DFT results

Q: What does r2SCAN give for a neutral Mg-on-Al antisite in MgY2AlN [P4/mmm] (40-atom cell)?
A: The mean radial shift ⟨Δr⟩ of the defect's first neighbours (negative if inward) is 0.022 Å and the maximum host-atom displacement Δr_max is 0.050 Å.

Task: estimate the HSE06 result for Cs2KMoBr6 [Fm-3m].
Answer: calculated E_gap 3.39 eV

Task: estimate the WC result for a (010) surface slab of Mg2BN2Br (~10 Å thick, outermost B replaced by Al).
Answer: VBM depth below vacuum 4.92 eV

Q: What does PBEsol give for TiMnFeAl [F-43m]?
A: The Debye characteristic temperature from elastic data is 561.8 K.

Task: estimate the HSE06 result for Ca2Ga2O5 [Ima2].
Answer: a-axis lattice constant 14.57 Å, b lattice parameter 5.577 Å and unit-cell parameter c 5.361 Å

Q: What does rMS-RPBEl give for TiAlN(100) [I-4m2] (d_slab = 4.2 Å)?
A: The calculated E_gap is 0.00 eV.

Q: What does SevenNet-l3i5 (machine-learned potential) give for a Cl dopant on a S site (Cl_S) in zirconium monosulfide [P4/nmm] (1-in-16 replacement)?
A: The substitution energy is 0.84 eV.

Q: What does HISS+SOC give for Ti3Ta2NbGeSi2 [Amm2]?
A: The mean atomic volume is 15.7 Å^3/atom.